First-principles data

HSE06 on r²SCAN geometries run on a-InGaZnO4 obtained at a quenching rate of 270 K ps⁻¹, H atom (neighbours Zn at 1.63 Å (which has 3 O), Zn at 1.70 Å (4 O); nearest O at 2.74 and 2.79 Å) at an O vacancy holding two H (charge +2; as one H on metal and a hydroxyl; the missing O was bonded to 2 In and 2 Zn; nearest metals Zn at 1.7 Å, Zn at 1.9 Å, In at 2.9 Å, In at 3.4 Å and Ga at 3.5 Å) (remark: such values missed their lab check, which had only other elements; a learned potential made the glass; includes a lasting rearrangement of the glass) finished: ²H quadrupole coupling constant C_Q = 0.065 MHz, asymmetry parameter η of the electric field gradient tensor = 0.46